Task: estimate the rev-vdW-DF2//r2SCAN+rVV10 result for (ethylcyclopentadienyl)(pyrrolyl)ruthenium adsorbed on amorphous WO<sub>3</sub> with 4.1 OH/nm² (model of the native oxide on W) (lateral cell area: 1.46 nm²) (remark: not checked against measurements; one patch of a glass that a learned potential made).
Answer: molecular ΔE<sub>ads</sub> (negative for binding) -1.33 eV

Task: estimate the PBEsol on r2SCAN+rVV10 geometries result for ytterbium substituting for aluminum at the 180-degree domain wall on (10-10) in wurtzite AlN (zigzag inversion domain wall IDB*, defect charge 0, one defect in every 185 Å² of wall plane) (remark: not checked against measurements).
Answer: energy of attraction between the defect and the domain wall (negative if they repel) 0.071 eV and abs(ΔE) between the two domains 0.000 eV

Q: What does CCSD(T)//ωB97X-D3(BJ) give for gaseous C2F3I (name: trifluoroiodoethylene)?
A: The first vertical ionization energy is 9.63 eV and the adiabatic ionisation potential (AIP) is 9.37 eV.

Task: estimate the LAK on r2SCAN geometries result for an In atom (bonded to 6 O; 3.85 Å from the defect) at an O vacancy holding one H (charge +1; as H on metal; the missing O was bonded to 2 In and 1 Ga; nearest metals Ga at 1.9 Å, In at 2.0 Å, In at 2.4 Å, Ga at 3.3 Å and Zn at 3.4 Å) in amorphous InGaZnO4 (cooled at 3 K/ps) (remark: such values missed their lab check, which had only other elements; a learned potential made the glass).
Answer: nuclear quadrupole interaction constant C_Q(¹¹⁵In) 165 MHz